Simulation summary

COH* dissociation to CO* + H* on the RhAl(110) surface exposing both Al and Rh by rev-vdW-DF2 (remark: not checked against measurements) -> energy change of the surface reaction, each species adsorbed on its own -1.50 eV
polar orthorhombic (Pca21) HfO2 with Zr on 25% of the cation sites, stress-free, one quasi-random Hf24Zr8O64 cell by DFT-r2SCAN -> theoretical band-gap energy (counting any defect levels) 4.7 eV
polar orthorhombic (Pca21) HfO2 with Ti on 6.25% of the cation sites, stress-free, one quasi-random Hf30Ti2O64 cell, uniform polarization reversal with oxygen crossing the cation planes, through Pbcm by HSE06 on r²SCAN+rVV10 geometries -> theoretical band-gap energy (at the transition state) 4.7 eV
SiO2 on Si3N4 (model 2), Si atom (bonded to 2 O at 1.61 to 1.65 Å and 2 N at 1.72 to 1.76 Å; 0.4 Å into the amorphous SiO2 from the interface) in a stack by PBEsol ΔSCF on HSE06 geometries (remark: atoms' shifts narrowly missed their lab check; one small model of the interface; the frozen core made Si's shifts 12% too large in test molecules; includes this model's interface dipole) -> Si 2p BE shift (reference: mean peak position inside the amorphous Si3N4 film) 0.97 eV, Si 2p XPS shift (initial-state part, referenced to the average peak position inside the amorphous Si3N4 film) 0.51 eV, final-state term of ΔEB(Si 2p) relative to the mean line inside the a-Si3N4 0.46 eV
HfZrO4 in Pc, N on O's site next to a vacancy of O, polar orthorhombic phase, Hf and Zr in alternate (001) planes, charge 0, spin 1/2, on the O site with 1 Hf and 2 Zr at a mean 2.11 Å and the O site with 2 Hf and 2 Zr at a mean 2.19 Å, about C1 symmetry, nucleus: O with 2 Zr at 2.06 to 2.13 Å and 1 Hf at 2.14 Å, 2.13 Å from the atom with the most spin by DD-PBE0 on HSE06 geometries -> ¹⁷O Fermi contact term -7.68 MHz, oxygen-17 anisotropic hyperfine constant b, defined by A∥ = a + 2b -3.06 MHz, eQV_zz/h at the ¹⁷O nucleus 1.03 MHz, atomic spin population (Voronoi partitioning) 0.045 electrons
electron-attachment-induced cleavage of vapor-phase TaCl3I into neutral TaCl3 and the atomic iodine anion by CCSD(T)//ωB97X-D3(BJ) (remark: not checked against measurements; a ground state's spin is unsure) -> thermodynamic energy threshold E_thr at 0 K -0.12 eV
hydroxylated monoclinic HfO2(-111) (2.3 terminal + 2.3 bridging OH nm⁻²) after adsorbing 3.1 HCl nm⁻², removal of one surface atom as HfCl4(g), cell area 1.31 nm² by r²SCAN+rVV10 (remark: not checked against measurements; a rebuilt layer, which a real surface needn't reach; an upper bound) -> E_rem, lowest value among the sites found, any ligands sourced from the surface 9.19 eV
methylated amorphous SiO2 with 2.8 Si-CH3/nm² and 1.4 OH/nm² (model of SiOCH), reaction O-H* + Ru(acac)2(CO)2 → O-Ru(acac)(CO)2* + Hacac (Ru(acac)2(CO)2 = bis(acetylacetonato)dicarbonylruthenium) at a full inhibitor layer of bis(dimethylamino)dimethylsilane (bound by SiMe2(NMe2)2 + H* → SiC4H12N* + C2H7N; 0.7 per nm²), 1.45 nm² periodic slab, gas held at 10 Pa by transition-state theory on optB88-vdW//r²SCAN+rVV10 (remark: not checked against measurements; from a constrained structure, not a true saddle; one patch of a glass that a learned potential made; the slab may have a lower form; with estimated vibrations) -> Arrhenius activation energy of the reaction from the adsorbed state at 250 °C 1.32 eV, log10 k_fwd (k_fwd in s⁻¹, adsorbed reactant) at 250 °C -1.0, log kb (base 10, backward reaction, s⁻¹) at 250 °C 10.4, log10 of the reaction probability at 250 °C -14.2
aqueous oxidation of the Si-Si bond of Si(SiH3)F2-SiH3 (a cluster model of silicon) by peracetic acid with HF, 1 mol dm⁻³ preassociated etchant, 3 further water molecules treated explicitly, oxidation in more than one elementary step by r²SCAN-D4/SMD//B3LYP-D4 (remark: this method missed its lab check) -> ΔG(separated reactants → reactant complex) at 25 °C 19.1 kJ/mol, G(TS1) − G(separated reactants) for Si–O bond formation with H transfer at 25 °C 29.4 kJ/mol, Gibbs free energy of the intermediate (adduct) relative to the separated reactants at 25 °C 25.0 kJ/mol, ΔG(TS2) vs. separated reactants (Si–O formation, Si–Si and O–O scission, H transfer, 25 °C) 22.9 kJ/mol, ΔG(separated reactants → product complex) at 25 °C -528.2 kJ/mol
bare Ru(0001) surface, C atom (in C13H17HfO; bonded to 3 C and Hf; one of 2 alike) of reacted Hf(MeCp)2Me(OMe) (split into C13H17HfO (on Ru) and CH3 (on Ru)), coverage = 0.63/nm2 by r²SCAN+rVV10 (remark: other products may be lower) -> minimum C–C bond length 1.42 Å, d_max(C–C) 1.49 Å, interatomic distance between bonded C and Hf atoms 2.63 Å, z − z(top heavy atom of the adsorbate-free surface) 3.5 Å
amorphous In-Ga-Zn oxide (In:Ga:Zn = 3:1:2), O atom (bonded to 2 In and 1 Zn; 3.18 Å from the defect) at an O vacancy holding one H (charge +1; as H on metal; the missing O was bonded to 4 In; nearest metals In at 2.0 Å, In at 2.3 Å, In at 2.4 Å, In at 2.4 Å and In at 3.4 Å) by LAK on r²SCAN geometries (remark: such values missed their lab check; a learned potential made the glass; the structure isn't a minimum in HSE06; includes a lasting rearrangement of the glass) -> C_Q(¹⁷O) 4.64 MHz
reaction MoO2Br2(g) + 2/3 NH3(g) → Mo(s) + 1/3 N2(g) + O2(g) + 2 HBr(g) by ωB97M(2) with measured sublimation enthalpies (remark: the same calculation in ωB97M-V missed its lab check) -> ΔH_rxn(298 K) 5.26 eV
slab model of the orthorhombic Pca21 ZrO2 (100) surface (free-standing, 6 cation layers), polar axis c, 1×2 cell, bare, doped with 2 N for O and 1 O vacancy per 51 Å² cell, dopants in the second cation layer by LDA on r²SCAN+rVV10 geometries (remark: not checked against measurements; the doped film is only metastable) -> nitrogen doping energy ΔE for film + NH3 → doped film + H2O 2.853 eV per N, vacuum-level step change ΔΔE_vac (doped minus undoped, dopant side minus opposite side) 0.16 eV
amorphous Al2O3 surface with an OH density of 7.2 nm⁻², reaction O-H* + GaMe3 → O-GaMe2* + CH4 (GaMe3 = trimethylgallium) at a full inhibitor layer of (dimethylamino)trimethylsilane (bound by SiMe3(NMe2) + H* → SiC3H9* + C2H7N; 2.7 per nm²), 1.11 nm² periodic slab, gas held at 10 Pa by transition-state theory on ωB97M-V//r²SCAN+rVV10 (remark: not checked against measurements; one patch of a glass that a learned potential made; the slab has a lower form; with estimated vibrations) -> Arrhenius activation energy of the reaction from the adsorbed state at 250 °C 0.92 eV, log10 k_fwd (k_fwd in s⁻¹, adsorbed reactant) at 250 °C 1.1, log kb (base 10, backward reaction, s⁻¹) at 250 °C -7.5, kB T² d ln k_des/dT for the gaseous product at 250 °C 0.09 eV, log10 of the desorption rate constant of the gaseous product in s⁻¹ at 250 °C 11.6, log10 of the reaction probability at 250 °C -9.9
polar orthorhombic (Pca21) HfO2 with Ba on 3.12% of the cation sites and compensating vacancies on 1.56% of the O sites, biaxially strained (+2%) (001) film, single Hf31BaO63 SQS, coherent polarization reversal, O-crossing path through Pbcm (cation planes traversed) by r²SCAN+rVV10 (remark: this method missed its lab check; real films switch at far lower fields) -> ideal coercive field from the steepest point of the switching energy profile, forward 17.6 MV/cm, Ec,int from the path's maximum slope, backward direction 17.1 MV/cm
Cu in Fm-3m, C-P pair (interstitial C and P on Cu's site), 108-site supercell by PBEsol on rescaled r²SCAN geometries (remark: not checked against measurements; only an order of magnitude, with no vibrational entropy) -> base-10 logarithm of the mass-action constant for pair formation at 100 °C (dilute solution, concentrations per host atom) 4.4, base-10 logarithm of the mass-action constant for pair formation at 400 °C (dilute solution, concentrations per host atom) 2.8